Relaxed structures from a DFT study of Pt on Al's site in GaAlSb2 (P-4m2)

They can include metastable forms and reference structures, such as a clean host or a free molecule. Learned potentials proposed many of the starting structures, and made any amorphous part.

A periodic cell (Al11Ga12PtSb24, charge +3), relaxed in HSE06:
48
Lattice="-4.3383 -8.6766 -6.1288 4.3383 -8.6766 6.1288 -8.6766 4.3383 6.1288" pbc="T T T"
Al -6.474 -6.488 -2.998
Pt -2.152 -6.51 -2.944
Sb -2.175 -8.735 -1.583
Sb -2.218 -4.305 -1.565
Sb -2.156 -13.033 -1.482
Sb -6.513 -8.682 -1.541
Sb -6.544 -4.288 -1.494
Ga -4.34 -13.009 -0.002
Ga -4.368 -8.664 -0.019
Ga -12.959 -4.369 -0.006
Ga -8.748 -4.391 -0.007
Ga -4.387 -4.352 0.007
Sb -4.313 -10.841 1.505
Sb -8.669 -6.538 1.511
Sb -4.319 -6.517 1.519
Sb -0.018 -6.526 1.54
Sb -4.388 -2.164 1.528
Sb -0.057 -2.186 1.511
Sb 0.145 -15.154 1.599
Sb -0.013 -10.825 1.551
Sb -8.815 -2.176 1.566
Al -6.497 -10.822 3.025
Al -10.859 -6.597 2.973
Al -6.501 -6.501 3.036
Al -2.186 -10.812 3.077
Al -2.179 -6.506 3.082
Al -6.556 -2.192 3.113
Al -2.212 -2.183 3.067
Sb -6.508 -12.993 4.56
Sb -6.488 -8.673 4.576
Sb -2.18 -8.675 4.641
Sb -6.49 -4.367 4.607
Sb -2.162 -4.34 4.6
Sb -6.507 0.006 4.595
Sb 2.176 -8.642 4.668
Ga -0.008 -8.674 6.143
Ga -8.617 -8.609 6.11
Ga -4.374 -8.63 6.129
Ga -8.664 -4.322 6.089
Ga -4.314 -4.329 6.122
Ga -8.673 -0.05 6.089
Ga -4.339 -0.035 6.112
Sb -4.295 -6.492 7.668
Sb 0.061 -6.496 7.651
Sb -4.337 -2.176 7.653
Al -6.481 -6.424 9.141
Al -2.116 -6.516 9.185
Al -6.499 -2.166 9.167

A periodic cell (Al11Ga12PtSb24, charge +1, net moment 2 μB), relaxed in HSE06:
48
Lattice="-4.3383 -8.6766 -6.1288 4.3383 -8.6766 6.1288 -8.6766 4.3383 6.1288" pbc="T T T"
Al -6.489 -6.504 -3.06
Pt -2.159 -6.503 -3.05
Sb -2.166 -12.992 -1.521
Sb -6.509 -8.669 -1.532
Sb -2.177 -8.603 -1.517
Sb -2.188 -4.413 -1.507
Sb -6.514 -4.33 -1.523
Ga -4.354 -8.667 0.008
Ga -8.695 -4.344 -0.012
Ga -4.36 -4.344 0.013
Sb -4.327 -10.853 1.522
Sb -0.006 -10.855 1.526
Sb -8.674 -6.505 1.518
Sb -4.346 -6.507 1.54
Sb -0.001 -6.51 1.548
Sb -4.349 -2.16 1.535
Sb -0.022 -2.157 1.523
Sb 0.071 -15.18 1.57
Sb -8.74 -2.171 1.555
Al -6.504 -10.838 3.049
Al -10.848 -6.468 3.025
Al -2.168 -10.84 3.068
Al -6.517 -6.499 3.069
Al -2.177 -6.501 3.072
Al -6.532 -2.174 3.068
Al -2.181 -2.168 3.075
Sb -6.503 -13.011 4.581
Sb -6.505 -8.679 4.59
Sb -2.17 -8.677 4.604
Sb 2.174 -8.698 4.616
Sb -6.509 -4.337 4.605
Sb -2.174 -4.339 4.603
Sb -6.511 0.003 4.595
Ga -8.652 -13.02 6.115
Ga -8.659 -8.668 6.117
Ga -4.349 -8.674 6.118
Ga -0.003 -8.681 6.127
Ga -8.673 -4.324 6.126
Ga -4.341 -4.334 6.128
Ga -0.003 -4.334 6.122
Ga -8.671 -0.017 6.121
Ga -4.343 -0.005 6.119
Sb 0.021 -6.507 7.645
Sb -4.322 -6.516 7.652
Sb -4.34 -2.167 7.653
Al -6.497 -6.547 9.16
Al -2.15 -6.514 9.183
Al -6.502 -2.168 9.187

A periodic cell (Al11Ga12PtSb24, charge -1, net moment 2 μB), relaxed in HSE06:
48
Lattice="-4.3383 -8.6766 -6.1288 4.3383 -8.6766 6.1288 -8.6766 4.3383 6.1288" pbc="T T T"
Al -6.59 -6.501 -3.077
Sb -2.158 -8.577 -1.621
Sb -2.163 -4.445 -1.616
Sb -2.175 -13.002 -1.534
Sb -6.501 -8.667 -1.534
Sb -6.519 -4.339 -1.527
Ga -4.298 -4.349 -0.05
Ga -0.024 -17.304 0.034
Ga -0.027 -13.062 0.039
Ga -8.666 -8.673 0.008
Ga -4.292 -8.67 -0.042
Ga -0.039 -8.679 -0.041
Ga -0.037 -4.341 -0.041
Ga -8.658 -4.291 0.063
Sb -0.021 -10.853 1.509
Sb -4.345 -10.841 1.518
Sb -8.651 -6.507 1.541
Sb -4.342 -6.506 1.51
Sb 0.003 -6.513 1.505
Sb -4.27 -2.177 1.501
Sb 0.026 -2.16 1.501
Sb -0.052 -15.186 1.621
Sb -8.623 -2.167 1.648
Pt -10.854 -2.169 2.938
Al -2.167 -6.508 3.047
Al 2.133 -10.874 3.069
Al -6.501 -10.842 3.09
Al -2.177 -10.848 3.066
Al -10.835 -6.478 3.059
Al -6.487 -6.52 3.094
Al 2.156 -6.505 3.06
Al -6.41 -2.17 3.059
Al -2.126 -2.157 3.056
Sb -6.509 -8.688 4.648
Sb -2.183 -8.672 4.596
Sb 2.158 -8.684 4.597
Sb -6.495 -4.334 4.607
Sb -2.177 -4.336 4.585
Sb -6.499 -0.004 4.607
Sb -6.501 -12.997 4.651
Ga -0.013 -8.674 6.124
Ga -4.336 -4.344 6.145
Ga -0.013 -4.335 6.123
Ga -4.328 -8.72 6.189
Sb -4.361 -6.514 7.677
Sb -0.074 -6.502 7.652
Sb -4.334 -2.167 7.669
Al -2.207 -6.49 9.234

A periodic cell (Al11Ga12PtSb24, net moment 3 μB), relaxed in HSE06:
48
Lattice="-4.3383 -8.6766 -6.1288 4.3383 -8.6766 6.1288 -8.6766 4.3383 6.1288" pbc="T T T"
Al -6.473 -6.502 -3.059
Pt -2.16 -6.506 -3.022
Sb -2.178 -8.662 -1.57
Sb -2.18 -4.359 -1.562
Sb -2.17 -13.023 -1.52
Sb -6.506 -8.672 -1.533
Sb -6.51 -4.329 -1.521
Ga -4.328 -8.68 -0.009
Ga -0.028 -8.688 -0.015
Ga -13.004 -4.326 0.011
Ga -8.691 -4.326 0.012
Ga -4.329 -4.336 -0.005
Ga -0.021 -4.329 -0.018
Sb -4.337 -10.852 1.525
Sb 0.001 -10.861 1.533
Sb -8.68 -6.506 1.523
Sb -4.333 -6.51 1.52
Sb -0.004 -6.507 1.512
Sb -4.356 -2.16 1.531
Sb -0.01 -2.16 1.529
Sb 0.087 -15.182 1.574
Sb -8.748 -2.169 1.571
Al -6.503 -10.841 3.069
Al -2.17 -10.845 3.066
Al -10.849 -6.519 3.052
Al -6.506 -6.501 3.056
Al -2.167 -6.503 3.059
Al -6.535 -2.171 3.072
Al -2.18 -2.161 3.064
Sb -6.51 -13.016 4.594
Sb -6.499 -8.668 4.594
Sb -2.174 -8.675 4.597
Sb 2.171 -8.669 4.611
Sb -6.519 -4.343 4.601
Sb -2.172 -4.334 4.591
Sb -6.513 0.005 4.598
Ga -8.663 -8.687 6.133
Ga -4.342 -8.687 6.144
Ga -0.005 -8.675 6.13
Ga -4.341 -4.333 6.127
Ga -0.007 -4.344 6.13
Ga -4.339 -0.001 6.125
Sb -4.33 -6.505 7.654
Sb 0.022 -6.511 7.66
Sb -4.332 -2.168 7.658
Al -6.502 -6.498 9.186
Al -2.157 -6.509 9.191
Al -6.514 -2.168 9.176

A periodic cell (Al11Ga12PtSb24, charge +2, net moment 1 μB), relaxed in DD-RSH-CAM:
48
Lattice="-4.3383 -8.6766 -6.1288 4.3383 -8.6766 6.1288 -8.6766 4.3383 6.1288" pbc="T T T"
Al -6.568 -6.478 -3.017
Pt -2.161 -6.506 -3.036
Sb -6.515 -8.675 -1.556
Sb -2.169 -8.682 -1.624
Sb -2.197 -4.347 -1.614
Sb -2.157 -13.017 -1.498
Sb -6.556 -4.287 -1.503
Ga -4.347 -12.998 -0.009
Ga -4.346 -8.65 -0.047
Ga -4.36 -4.357 -0.035
Ga -12.987 -4.317 0.024
Ga -8.726 -4.337 0.048
Sb -4.329 -10.826 1.505
Sb -0.035 -10.821 1.537
Sb -8.647 -6.527 1.531
Sb -4.33 -6.51 1.515
Sb -0.021 -6.516 1.535
Sb -4.316 -2.172 1.507
Sb -0.025 -2.179 1.493
Sb 0.028 -15.155 1.672
Sb -8.7 -2.162 1.664
Al -10.846 -6.564 2.978
Al -6.494 -10.814 3.053
Al -2.198 -10.805 3.076
Al -6.489 -6.506 3.069
Al -2.184 -6.504 3.073
Al -6.449 -2.187 3.095
Al -2.166 -2.176 3.054
Sb -6.505 -12.971 4.607
Sb -6.495 -8.675 4.616
Sb -2.194 -8.666 4.637
Sb -6.48 -4.353 4.611
Sb -2.166 -4.334 4.586
Sb -6.49 0.004 4.593
Sb 2.165 -8.643 4.653
Ga -8.646 -8.65 6.148
Ga -0.019 -8.661 6.144
Ga -8.682 -4.313 6.072
Ga -4.312 -4.325 6.134
Ga -8.685 -0.043 6.063
Ga -4.327 -0.023 6.123
Ga -4.366 -8.657 6.181
Sb -4.318 -6.486 7.69
Sb -0.017 -6.482 7.66
Sb -4.335 -2.168 7.675
Al -6.515 -6.433 9.143
Al -2.158 -6.488 9.224
Al -6.513 -2.16 9.17

A periodic cell (Al11Ga12PtSb24, charge +1), relaxed in DD-RSH-CAM:
48
Lattice="-4.3383 -8.6766 -6.1288 4.3383 -8.6766 6.1288 -8.6766 4.3383 6.1288" pbc="T T T"
Ga -4.334 -8.626 -6.074
Al -6.694 -6.484 -3.024
Sb -2.162 -8.605 -1.681
Sb -2.188 -4.438 -1.677
Sb -6.521 -8.685 -1.566
Sb -2.163 -13.015 -1.505
Sb -6.567 -4.296 -1.507
Ga -4.322 -8.644 -0.083
Ga -4.333 -4.387 -0.08
Ga -8.651 -8.705 0.012
Ga 0.005 -13.034 0.054
Ga -8.699 -4.302 0.102
Sb -4.342 -10.818 1.487
Sb -0.058 -10.82 1.512
Sb -8.621 -6.531 1.545
Sb -4.339 -6.52 1.512
Sb -0.023 -6.522 1.526
Sb -4.225 -2.193 1.455
Sb 0.017 -2.196 1.465
Sb -0.116 -15.167 1.738
Sb -8.553 -2.167 1.754
Pt -10.843 -2.175 2.902
Al 2.126 -10.806 3.016
Al -10.824 -6.541 2.985
Al -2.113 -2.18 3.034
Al -6.484 -10.823 3.075
Al -2.211 -10.818 3.065
Al -6.474 -6.53 3.102
Al -2.188 -6.516 3.063
Al -6.298 -2.198 3.079
Sb -2.209 -8.678 4.627
Sb 2.161 -8.657 4.638
Sb -6.46 -4.353 4.611
Sb -2.171 -4.338 4.572
Sb -6.464 -0.016 4.594
Sb -6.498 -12.966 4.655
Sb -6.493 -8.698 4.663
Ga -8.694 -4.307 6.042
Ga -8.694 -0.062 6.027
Ga -0.028 -8.662 6.128
Ga -4.307 -4.336 6.146
Ga -0.02 -4.326 6.114
Ga -4.348 -8.702 6.232
Sb -4.345 -6.493 7.704
Sb -0.108 -6.488 7.655
Sb -4.326 -2.178 7.691
Al -6.52 -2.165 9.169
Al -2.208 -6.481 9.261

A periodic cell (Al11Ga12PtSb24, net moment 1 μB), relaxed in DD-RSH-CAM:
48
Lattice="-4.3383 -8.6766 -6.1288 4.3383 -8.6766 6.1288 -8.6766 4.3383 6.1288" pbc="T T T"
Al -6.61 -6.503 -3.074
Sb -2.155 -8.526 -1.576
Sb -2.17 -4.496 -1.594
Sb -2.181 -12.975 -1.549
Sb -6.507 -8.667 -1.542
Sb -6.533 -4.333 -1.529
Ga -0.01 -17.306 0.019
Ga -0.029 -13.048 0.01
Ga -8.665 -8.674 0.011
Ga -4.317 -8.664 -0.027
Ga -4.328 -4.377 -0.04
Ga -8.671 -4.291 0.06
Sb -0.029 -10.86 1.507
Sb -4.341 -10.844 1.52
Sb -8.646 -6.498 1.549
Sb -4.353 -6.514 1.54
Sb 0.005 -6.513 1.541
Sb -4.257 -2.182 1.494
Sb 0.012 -2.158 1.492
Sb -0.069 -15.162 1.634
Sb -8.622 -2.15 1.674
Pt -10.866 -2.175 2.932
Al 2.142 -10.912 3.029
Al -10.838 -6.437 3.029
Al -6.495 -10.838 3.083
Al -2.179 -10.844 3.063
Al -6.496 -6.517 3.11
Al -2.174 -6.505 3.059
Al 2.167 -6.504 3.062
Al -6.393 -2.179 3.052
Al -2.127 -2.165 3.059
Sb -6.497 -12.995 4.637
Sb -6.505 -8.692 4.642
Sb -2.182 -8.675 4.59
Sb 2.167 -8.71 4.592
Sb -6.491 -4.33 4.608
Sb -2.18 -4.337 4.586
Sb -6.485 -0.007 4.594
Ga -0.009 -8.679 6.114
Ga -8.689 -4.327 6.105
Ga -4.334 -4.334 6.146
Ga -0.013 -4.332 6.117
Ga -8.685 -0.033 6.084
Ga -4.326 -8.715 6.174
Sb -0.075 -6.505 7.648
Sb -4.347 -6.516 7.674
Sb -4.33 -2.164 7.68
Al -2.2 -6.494 9.228

A periodic cell (Al11Ga12PtSb24, charge -1), relaxed in DD-RSH-CAM:
48
Lattice="-4.3383 -8.6766 -6.1288 4.3383 -8.6766 6.1288 -8.6766 4.3383 6.1288" pbc="T T T"
Al -6.515 -6.522 -3.135
Sb -2.206 -12.934 -1.595
Sb -6.483 -4.371 -1.575
Sb -6.508 -8.649 -1.528
Sb -2.154 -8.457 -1.502
Sb -2.216 -4.544 -1.483
Ga -0.02 -17.305 -0.026
Ga -0.061 -13.06 -0.035
Ga -4.319 -8.656 0.009
Ga -0.013 -8.67 0.019
Ga -8.631 -4.305 -0.031
Ga -4.353 -4.321 0.031
Ga -0.038 -4.33 -0.001
Sb 0.007 -15.173 1.543
Sb -4.345 -10.853 1.533
Sb -0.013 -10.889 1.494
Sb -8.68 -6.48 1.523
Sb 0.007 -6.497 1.549
Sb -0.002 -2.122 1.512
Sb -4.374 -6.496 1.564
Sb -8.716 -2.205 1.563
Sb -4.316 -2.136 1.553
Al -10.851 -6.341 3.048
Pt -10.871 -2.155 2.987
Al -6.524 -2.161 3.015
Al 2.138 -11.009 3.051
Al -6.518 -10.855 3.065
Al -2.159 -10.862 3.052
Al -6.536 -6.51 3.097
Al -2.177 -6.495 3.058
Al 2.16 -6.505 3.071
Al -2.15 -2.143 3.076
Sb 2.164 -8.752 4.547
Sb -6.502 -13.028 4.595
Sb -6.529 -8.695 4.605
Sb -2.173 -8.677 4.563
Sb -6.531 -4.316 4.587
Sb -2.196 -4.331 4.593
Sb -6.538 -0.004 4.585
Ga -4.331 -8.752 6.121
Ga 0 -8.681 6.1
Ga -4.375 -4.353 6.133
Ga -0.014 -4.33 6.112
Ga -4.362 0.013 6.118
Sb -4.372 -6.556 7.645
Sb -0.041 -6.51 7.641
Sb -4.352 -2.167 7.656
Al -2.206 -6.513 9.181

A periodic cell (Al11Ga12PtSb24, charge -2, net moment 1 μB), relaxed in DD-RSH-CAM:
48
Lattice="-4.3383 -8.6766 -6.1288 4.3383 -8.6766 6.1288 -8.6766 4.3383 6.1288" pbc="T T T"
Al -6.501 -6.525 -3.134
Al -2.177 -10.736 -3.027
Sb -2.204 -12.98 -1.576
Sb -6.48 -4.378 -1.561
Sb -6.503 -8.654 -1.521
Sb -2.177 -8.523 -1.542
Sb -2.176 -4.497 -1.543
Ga -0.061 -13.086 -0.002
Ga -4.301 -8.693 0.007
Ga -0.058 -8.703 0.003
Ga -8.631 -4.292 -0.001
Ga -4.302 -4.318 -0.005
Ga -0.058 -4.302 0.004
Sb -0.004 -10.896 1.51
Sb -8.691 -6.484 1.538
Sb -4.365 -6.5 1.534
Sb 0.007 -6.504 1.511
Sb 0.015 -2.124 1.535
Sb 0.027 -15.198 1.553
Sb -4.361 -10.869 1.554
Sb -8.716 -2.178 1.565
Sb -4.319 -2.151 1.552
Al -2.168 -6.496 3.036
Pt -10.859 -2.172 2.994
Al -6.527 -2.155 3.019
Al 2.131 -10.965 3.092
Al -6.527 -10.867 3.092
Al -2.159 -10.875 3.058
Al -6.523 -6.516 3.085
Al 2.146 -6.51 3.063
Al -2.149 -2.141 3.074
Sb 2.15 -8.723 4.548
Sb -6.513 -13.037 4.621
Sb -6.529 -8.69 4.614
Sb -2.168 -8.67 4.55
Sb -6.546 -4.321 4.586
Sb -2.2 -4.335 4.589
Sb -6.545 -0.003 4.596
Ga -4.317 -8.745 6.127
Ga -0.007 -8.684 6.11
Ga 4.292 -8.631 6.126
Ga -4.383 -4.357 6.134
Ga -0.021 -4.343 6.123
Ga -4.359 0.02 6.124
Sb -4.384 -6.548 7.655
Sb -0.046 -6.518 7.655
Sb -4.351 -2.168 7.657
Al -2.214 -6.511 9.193

A periodic cell (Al11Ga12PtSb24, charge -3), relaxed in DD-RSH-CAM:
48
Lattice="-4.3383 -8.6766 -6.1288 4.3383 -8.6766 6.1288 -8.6766 4.3383 6.1288" pbc="T T T"
Al -6.441 -6.52 -3.136
Al -2.15 -10.803 -2.973
Sb -2.145 -8.595 -1.577
Sb -2.128 -4.419 -1.582
Sb -2.18 -13.024 -1.543
Sb -6.468 -8.646 -1.509
Sb -6.443 -4.382 -1.545
Ga -0.031 -17.293 0.034
Ga -0.031 -13.111 0.036
Ga -4.243 -8.715 -0.001
Ga -0.059 -8.733 0.001
Ga -8.667 -8.642 0.002
Ga -8.598 -4.273 0.026
Ga -4.234 -4.301 -0.021
Ga -0.057 -4.264 0.017
Sb 0.029 -10.903 1.539
Sb -4.322 -6.502 1.514
Sb 0.03 -6.5 1.481
Sb 0.122 -15.207 1.593
Sb -4.343 -10.873 1.574
Sb -8.674 -6.482 1.557
Sb -8.725 -2.167 1.592
Sb -4.306 -2.148 1.566
Sb 0.05 -2.118 1.576
Al -2.132 -6.497 3.029
Al -6.521 -2.143 3.028
Al -6.507 -10.868 3.114
Al -2.135 -10.883 3.072
Al 2.152 -10.891 3.141
Al -6.483 -6.512 3.074
Al 2.159 -6.505 3.056
Pt -10.81 -2.171 3.069
Al -2.13 -2.129 3.085
Sb -6.494 -13.035 4.645
Sb -6.502 -8.677 4.622
Sb -2.147 -8.666 4.554
Sb 2.165 -8.673 4.57
Sb -6.528 -4.319 4.589
Sb -2.173 -4.335 4.591
Sb -6.527 0.002 4.616
Ga 0.007 -8.675 6.128
Ga -4.359 -4.355 6.135
Ga -0.003 -4.354 6.146
Ga -4.29 -8.744 6.153
Sb -4.37 -6.53 7.672
Sb -0.02 -6.52 7.685
Sb -4.324 -2.163 7.662
Al -2.199 -6.503 9.212

A periodic cell (Al11Ga12PtSb24, charge +3), relaxed in DD-RSH-CAM:
48
Lattice="-4.3383 -8.6766 -6.1288 4.3383 -8.6766 6.1288 -8.6766 4.3383 6.1288" pbc="T T T"
Al -6.469 -6.486 -3.002
Pt -2.152 -6.51 -2.939
Sb -2.172 -8.74 -1.599
Sb -2.221 -4.301 -1.579
Sb -2.155 -13.033 -1.487
Sb -6.511 -8.68 -1.548
Sb -6.544 -4.288 -1.5
Ga -4.34 -13.009 -0.002
Ga -4.361 -8.664 -0.025
Ga -12.957 -4.362 0
Ga -8.748 -4.386 -0.006
Ga -4.383 -4.351 0.005
Sb -4.314 -10.839 1.51
Sb -8.668 -6.537 1.517
Sb -4.317 -6.517 1.524
Sb -0.017 -6.527 1.544
Sb -4.391 -2.165 1.536
Sb -0.059 -2.187 1.515
Sb 0.149 -15.151 1.611
Sb -0.012 -10.826 1.56
Sb -8.82 -2.178 1.579
Al -6.497 -10.822 3.026
Al -10.861 -6.6 2.971
Al -6.499 -6.502 3.035
Al -2.187 -10.812 3.077
Al -2.177 -6.507 3.082
Al -6.56 -2.192 3.112
Al -2.212 -2.182 3.066
Sb -6.509 -12.993 4.554
Sb -6.489 -8.672 4.571
Sb -2.182 -8.675 4.636
Sb -6.491 -4.367 4.602
Sb -2.162 -4.338 4.593
Sb -6.509 0.006 4.59
Sb 2.179 -8.639 4.664
Ga -0.008 -8.676 6.142
Ga -8.618 -8.612 6.113
Ga -4.375 -8.637 6.133
Ga -8.669 -4.326 6.088
Ga -4.314 -4.331 6.121
Ga -8.68 -0.051 6.085
Ga -4.338 -0.035 6.11
Sb -4.295 -6.493 7.675
Sb 0.063 -6.498 7.657
Sb -4.338 -2.176 7.66
Al -6.481 -6.421 9.143
Al -2.114 -6.516 9.184
Al -6.501 -2.166 9.168

A periodic cell (Al11Ga12PtSb24, charge +1, net moment 2 μB), relaxed in DD-RSH-CAM:
48
Lattice="-4.3383 -8.6766 -6.1288 4.3383 -8.6766 6.1288 -8.6766 4.3383 6.1288" pbc="T T T"
Al -6.479 -6.506 -3.062
Pt -2.159 -6.503 -3.036
Sb -2.171 -12.996 -1.531
Sb -6.511 -8.669 -1.538
Sb -2.173 -8.613 -1.536
Sb -2.187 -4.405 -1.523
Sb -6.508 -4.329 -1.535
Ga -4.346 -8.669 0.002
Ga -0.003 -8.67 -0.001
Ga -12.996 -4.34 -0.008
Ga -8.689 -4.338 -0.012
Ga -4.352 -4.344 0.011
Sb -4.33 -10.85 1.531
Sb -0.003 -10.863 1.537
Sb -8.677 -6.501 1.526
Sb -4.354 -2.157 1.542
Sb -0.022 -2.158 1.536
Sb 0.081 -15.178 1.582
Sb -4.345 -6.51 1.552
Sb -0.002 -6.509 1.553
Sb -8.75 -2.171 1.572
Al -10.849 -6.477 3.028
Al -6.502 -10.839 3.055
Al -2.169 -10.841 3.063
Al -6.518 -6.497 3.066
Al -2.175 -6.5 3.07
Al -6.536 -2.174 3.067
Al -2.185 -2.165 3.071
Sb -6.505 -13.015 4.575
Sb -6.503 -8.676 4.582
Sb -2.17 -8.679 4.592
Sb 2.177 -8.69 4.603
Sb -6.515 -4.338 4.597
Sb -2.173 -4.335 4.591
Sb -6.511 0.006 4.584
Ga -8.662 -8.674 6.116
Ga -4.346 -8.678 6.119
Ga 0.002 -8.679 6.124
Ga -4.342 -4.333 6.127
Ga -0.004 -4.337 6.125
Ga -8.674 -0.011 6.12
Ga -4.346 -0.008 6.121
Sb -4.327 -6.515 7.661
Sb 0.027 -6.51 7.661
Sb -4.335 -2.17 7.668
Al -6.498 -6.54 9.166
Al -2.152 -6.513 9.179
Al -6.503 -2.165 9.182

A periodic cell (Al11Ga12PtSb24, charge -1, net moment 2 μB), relaxed in DD-RSH-CAM:
48
Lattice="-4.3383 -8.6766 -6.1288 4.3383 -8.6766 6.1288 -8.6766 4.3383 6.1288" pbc="T T T"
Al -6.596 -6.501 -3.078
Sb -2.158 -8.576 -1.63
Sb -2.164 -4.446 -1.625
Sb -2.174 -13.003 -1.54
Sb -6.501 -8.666 -1.54
Sb -6.52 -4.339 -1.533
Ga -4.297 -4.349 -0.052
Ga -0.025 -17.302 0.035
Ga -0.027 -13.065 0.041
Ga -8.665 -8.673 0.008
Ga -4.29 -8.67 -0.044
Ga -0.041 -8.681 -0.042
Ga -0.04 -4.34 -0.042
Ga -8.656 -4.289 0.064
Sb -0.021 -10.854 1.514
Sb -4.346 -10.84 1.523
Sb -8.651 -6.506 1.547
Sb -4.343 -6.507 1.515
Sb 0.002 -6.512 1.509
Sb -4.265 -2.177 1.506
Sb 0.029 -2.16 1.506
Sb -0.056 -15.187 1.632
Sb -8.617 -2.167 1.657
Pt -10.852 -2.169 2.934
Al -2.167 -6.507 3.046
Al 2.131 -10.874 3.072
Al -6.5 -10.842 3.091
Al -2.178 -10.848 3.065
Al -10.834 -6.478 3.061
Al -6.487 -6.52 3.095
Al 2.156 -6.505 3.058
Al -6.404 -2.169 3.058
Al -2.122 -2.156 3.056
Sb -6.502 -12.997 4.647
Sb -6.509 -8.687 4.644
Sb -2.184 -8.671 4.589
Sb 2.158 -8.683 4.591
Sb -6.496 -4.333 4.602
Sb -2.177 -4.336 4.579
Sb -6.499 -0.005 4.602
Ga -0.013 -8.674 6.124
Ga -4.336 -4.344 6.144
Ga -0.012 -4.335 6.123
Ga -4.326 -8.722 6.191
Sb -4.364 -6.514 7.683
Sb -0.081 -6.502 7.658
Sb -4.333 -2.167 7.675
Al -2.212 -6.49 9.236

A periodic cell (Al11Ga12PtSb24, net moment 3 μB), relaxed in DD-RSH-CAM:
48
Lattice="-4.3383 -8.6766 -6.1288 4.3383 -8.6766 6.1288 -8.6766 4.3383 6.1288" pbc="T T T"
Al -6.474 -6.501 -3.065
Pt -2.159 -6.504 -3.018
Sb -2.18 -8.665 -1.571
Sb -2.175 -4.353 -1.564
Sb -2.163 -13.02 -1.524
Sb -6.504 -8.667 -1.538
Sb -6.513 -4.334 -1.525
Ga -4.329 -8.682 -0.008
Ga -0.026 -8.682 -0.021
Ga -13.005 -4.327 0.008
Ga -8.691 -4.326 0.014
Ga -4.329 -4.333 -0.011
Ga -0.02 -4.335 -0.015
Sb -4.334 -10.853 1.534
Sb -0.002 -10.852 1.533
Sb -8.677 -6.508 1.528
Sb -4.337 -6.506 1.519
Sb -0.003 -6.512 1.52
Sb -4.353 -2.167 1.54
Sb -0.009 -2.16 1.53
Sb 0.09 -15.188 1.581
Sb -8.751 -2.163 1.57
Al -6.507 -10.842 3.065
Al -2.167 -10.846 3.071
Al -10.85 -6.517 3.051
Al -6.505 -6.502 3.06
Al -2.169 -6.503 3.058
Al -6.539 -2.169 3.068
Al -2.175 -2.161 3.067
Sb -6.508 -13.013 4.591
Sb -6.506 -8.672 4.59
Sb -2.17 -8.673 4.593
Sb 2.17 -8.671 4.606
Sb -6.513 -4.338 4.595
Sb -2.171 -4.337 4.587
Sb -6.517 0.003 4.593
Ga -8.662 -8.689 6.141
Ga -4.344 -8.684 6.137
Ga -0.004 -8.68 6.133
Ga -4.339 -4.338 6.127
Ga -0.002 -4.34 6.128
Ga -4.34 0 6.121
Sb -4.332 -6.51 7.661
Sb 0.017 -6.508 7.661
Sb -4.339 -2.167 7.658
Al -6.505 -6.499 9.185
Al -2.158 -6.508 9.193
Al -6.513 -2.168 9.182
